Simulation summary

crystal  case  functional  remark  O 1s binding energy shift in the initial-state approximation, relative to the O mean in the pristine film [eV]  initial-state chemical shift of the O 1s XPS binding energy from the same atom's defect-free value [eV]
InGaZnO4 in a low-density amorphous state at 5.53 g/cm³  O atom (bonded to 1 In, 1 Ga and 1 Zn; to 2 In, 1 Ga and 1 Zn without the defect; 2.75 Å from the defect) at an O vacancy (charge +2; the missing O was bonded to 2 In and 1 Ga; nearest metals In at 2.1 Å, In at 2.5 Å, Ga at 2.6 Å, Ga at 3.2 Å and Zn at 3.6 Å)  r²SCAN  not checked against measurements; a learned potential made the glass; includes a lasting rearrangement of the glass; without the cell's charged background, about 0.2 eV higher per unit of positive charge; with the core hole its sign may differ  0.04  -0.18